DFT results

LDA predicts that tetragonal Co2PtCu (#99) has an orbital magnetic moment μ_L of the most magnetic species of 0.058 μ_B.

PBEsol predicts that tetragonal Y2IrCo (#123) has an orbital magnetic moment μ_L of the most magnetic species of 0.039 μ_B.

WC predicts that L12 Fe3Ga has an orbital magnetic moment μ_L of the most magnetic species of 0.075 μ_B.

LDA predicts that CoPd2Zn (P4mm) (-0.75% biaxial strain in the (001) plane) has an orbital magnetic moment μ_L of the most magnetic species of 0.087 μ_B, a strain-induced change in total energy of 0.535 meV/atom and an average in-plane normal stress (+ tensile, − compressive) of -1.039 GPa.

PBEsol gives tetragonal HfPd2Co (#123) an orbital magnetic moment μ_L of the most magnetic species of 0.057 μ_B.

LDA predicts that orthorhombic VFeCoNi (#47) has an orbital magnetic moment μ_L of the most magnetic species of 0.041 μ_B, a Poisson's ratio (Voigt–Reuss–Hill average) of 0.265, a polycrystalline longitudinal sound velocity of 6.980 km s⁻¹, an aggregate shear-wave velocity V_S of 3.947 km s⁻¹ and a Debye characteristic temperature from elastic data of 599.6 K.

LDA predicts that CoNi3Cu4 (P-4m2) has an orbital magnetic moment μ_L of the most magnetic species of 0.100 μ_B, a Poisson's ratio (Voigt–Reuss–Hill average) of 0.331, a polycrystalline longitudinal sound velocity of 5.852 km s⁻¹, an aggregate shear-wave velocity V_S of 2.941 km s⁻¹ and a Debye characteristic temperature from elastic data of 449.4 K.

r2SCAN predicts that orthorhombic CrFeIr2 (#47) (+1% isotropic strain within the (001) plane) (remark: doubtful) has an orbital magnetic moment μ_L of the most magnetic species of 0.080 μ_B, a strain-induced change in total energy of 9.779 meV/atom and an average in-plane normal stress (+ tensile, − compressive) of 6.349 GPa.

PBEsol predicts that tetragonal Mn2FeGa (#123) has an orbital magnetic moment μ_L of the most magnetic species of 0.034 μ_B.

LDA gives cubic Fe3Al (triiron aluminide) (#225) (under uniaxial strain of -0.75% in the [110] direction) an orbital magnetic moment μ_L of the most magnetic species of 0.037 μ_B, a strain-induced change in total energy of 0.606 meV/atom and an applied uniaxial stress (σ > 0 for tension) of -1.895 GPa.

LDA predicts that γ′-AlCo3 (+3% isotropic strain within the (001) plane) has an orbital magnetic moment μ_L of the most magnetic species of 0.090 μ_B.

PBEsol predicts that CoNi2Pd (P4/mmm) has an orbital magnetic moment μ_L of the most magnetic species of 0.078 μ_B.